the Co2AlSi2(11-20) [P-3m1]/ZrO2(11-1) [P2_1/c] interface was studied in r2SCAN+rVV10 with HSE06 band edges (remark: this method failed a lab check: a barrier's change between two metals on one substrate), where its electron barrier equals 1.31 eV and its hole barrier equals 3.89 eV.